Calculated properties

MgCu2 (Fd-3m) was studied in DFT (r2SCAN), where its dω_max/dP equals 6.5 cm-1/GPa, its mode Grüneisen parameter of the highest-frequency phonon equals 2.19, its lowest Grüneisen parameter among modes from 50 cm-1 upward equals 0.4 and its bulk modulus (K) equals 104 GPa. When it is measured, the bulk modulus is 88 GPa.

NiGa2CrO6 (C2/c) was studied in r²SCAN+U, where its one-dimensional r.m.s. amplitude of vibration of nickel atoms at 0 K equals 0.038 Å, its one-dimensional r.m.s. amplitude of vibration of gallium atoms at 0 K equals 0.036 Å, its one-dimensional r.m.s. amplitude of vibration of chromium atoms at 0 K equals 0.036 Å and its one-dimensional r.m.s. amplitude of vibration of oxygen atoms at 0 K equals 0.053 Å.

Within r²SCAN+rVV10, LiAgGa2Te4 (I-4) is found to have a mean Li on-site force constant of 42 N/m, a mean Ag on-site force constant of 52 N/m, a mean Ga on-site force constant of 127 N/m and a mean Te on-site force constant of 113 N/m.

Within HSE06+SOC, conduction electrons in SnPO3F (stannous monofluorophosphate) (P2_1/c) is found to have a peak τ-scaled power factor σS²/τ at room temperature of 3.3 ×10¹⁰ W/(m K² s), a peak τ-scaled power factor σS²/τ at 600 K of 9.3 ×10¹⁰ W/(m K² s) and a peak τ-scaled power factor σS²/τ at 900 K of 16 ×10¹⁰ W/(m K² s).

Nb5Ge3 (I4/mcm) was studied in DFT (r2SCAN), where its per cent change in a-axis length for a unit-cell volume change of 1 per cent equals 0.32 and its linear strain along c (%) per 1% increase in volume equals 0.37.

Conduction electrons in La4NiO8 (Cmmm) was studied in HSE06+SOC, where its thermoelectric power at 600 K and a carrier density of 1e+18 cm⁻³ equals -739 μV/K, its thermoelectric power at 600 K and a carrier density of 1e+19 cm⁻³ equals -540 μV/K, its thermoelectric power at 600 K and a carrier density of 1e+20 cm⁻³ equals -343 μV/K and its thermoelectric power at 600 K and a carrier density of 1e+21 cm⁻³ equals -149 μV/K.

Within r²SCAN+U+rVV10, CsCoCl3 (cesium trichlorocobaltate(II)) (P6_3/mmc) (calculated at 300 K) is found to have a median v_g (heat carriers, highest-κ direction) of 2.3 km s⁻¹ and a median τ of heat-carrying phonons along the κ_max direction of 3.0 ps.

Ba2Ge (Pnma) (calculated at 300 K) was studied in DFT (r2SCAN), where its heat-carrier mean free path (median) equals 13 nm, its median phonon group velocity (heat-carrying modes) equals 1.3 km s⁻¹ and its median τ of heat-carrying phonons equals 9.1 ps.

chalcopyrite CuGaS2 (I-42d) was studied in DFT (r2SCAN), where its high-frequency relative permittivity equals 7.43, its ε_ionic equals 2.33, its RI equals 2.73, its refractive index anisotropy (Δn) equals 0.007, its sub-bandgap reflectance equals 0.215 and its α_e equals 12.1 Å³ per formula unit. Experimentally, it has an electronic permittivity of 6.15 (chalcopyrite), a refractive index of 2.67 (chalcopyrite) and a size of the birefringence of 0.0057 (ne < no).

SnGeMoO6 (P42nm) was studied in r²SCAN and HSE06, where its high-frequency relative permittivity equals 4.77, its ε_ionic equals 10.7, its RI equals 2.18, its refractive index anisotropy (Δn) equals 0.138, its sub-bandgap reflectance equals 0.138 and its α_e equals 13.1 Å³ per formula unit.

Within HSE06+SOC, conduction electrons in Mg2TaN3 (C2/c) is found to have a peak τ-scaled power factor σS²/τ at room temperature of 7.6 ×10¹⁰ W/(m K² s), a peak τ-scaled power factor σS²/τ at 600 K of 21 ×10¹⁰ W/(m K² s) and a peak τ-scaled power factor σS²/τ at 900 K of 36 ×10¹⁰ W/(m K² s).

Hole carriers in SrNH (strontium imide) (Pnma) was studied in HSE06+SOC, where its thermoelectric power at 600 K and a carrier density of 1e+18 cm⁻³ equals 661 μV/K, its thermoelectric power at 600 K and a carrier density of 1e+19 cm⁻³ equals 464 μV/K, its thermoelectric power at 600 K and a carrier density of 1e+20 cm⁻³ equals 278 μV/K and its thermoelectric power at 600 K and a carrier density of 1e+21 cm⁻³ equals 135 μV/K.